DFT results

formula & symmetry & system & theory & remark & change in relaxed work of separation per Hf atom (bulk-to-surface segregation energy, negative if embrittling) [eV] & relative change in relaxed W$_{sep}$ vs. the pure crystal [%] & ideal work of separation to form two relaxed surfaces [J/m^2] \\
\hline
titanium mononitride (TiN) & Fm-3m, no. 225 & cleavage through a sheet of Hf on Ti sites in the (100) plane, Hf sheet, 2.79 per nm² or 1 per 4 primitive cells of the plane, charge-balanced cell, separation between atomic planes 2.12 Å apart, outermost atoms Ti and N on either side & r²SCAN+rVV10 on r²SCAN geometries & not checked against measurements & -0.38 & -4.8 & 3.41 \\